Calculated properties

Cu2HgSSe3Sn (space group Cm, no. 8) by the study of doping limits (r²SCAN+rVV10, against HSE06's band edges) → n-type doping limit below the conduction band minimum -0.08 eV, E_pin(p-type) − E_VBM 0.04 eV, doping limit (lesser of n-type and p-type) -0.08 eV
BiHf2 (space group I4/mmm, no. 139) by r²SCAN+rVV10 → ρ 13.66 g/cm^3, energy above the convex hull of competing phases 77 meV atom⁻¹, E_coh per atom 5.47 eV per atom, Fermi-level density of states 0.74 per eV per atom